amorphous SiO2 surface with an OH density of 4.1 nm⁻², reaction O-H* + WF6 → O-WF5* + HF at a full inhibitor layer of bis(dimethylamino)dimethylsilane (bound by SiMe2(NMe2)2 + H* → SiC4H12N* + C2H7N; 2.1 per nm²), less one molecule per cell,, lateral cell area 1.45 nm², under 10 Pa of gas by transition-state theory on HSE06-D3(BJ)//r2SCAN+rVV10 (remark: not checked against measurements; one patch of a glass that a learned potential made; the reference layer relaxed to a lower form; the slab has a lower form; with estimated vibrations) → log10 of the net rate per site in s⁻¹ at 250 °C, ignoring competing reactions -6.5, log10 of the net rate per site in s⁻¹ at 400 °C, ignoring competing reactions -5.2, log10 of the net rate per site in s⁻¹ at 550 °C, ignoring competing reactions -4.3
amorphous Si3N4 film surface with NH2 and NH site densities of 4.3 and 4.3 nm⁻², respectively, reaction [C2H3O2]* + RuCp2 → C5H5* + [C2H3O2]Ru(C5H5) (RuCp2 = bis(cyclopentadienyl)ruthenium) at a full inhibitor layer of acetic acid (bound by AcOH + NH2* → C2H3O2* + NH3; 4.3 per nm²), less one molecule per cell,, lateral cell area 1.16 nm², under 10 Pa of gas by transition-state theory on ωB97M-V//r2SCAN+rVV10 (remark: not checked against measurements; from a constrained structure, not a true saddle; its edge-sharing tetrahedra may be unusually reactive; one patch of a glass that a learned potential made; the final products' energy is unknown; the slab has a lower form; with estimated vibrations) → log10 of the net rate per site in s⁻¹ at 150 °C, ignoring competing reactions -49.4, log10 of the net rate per site in s⁻¹ at 250 °C, ignoring competing reactions -40.1, log10 of the net rate per site in s⁻¹ at 350 °C, ignoring competing reactions -33.7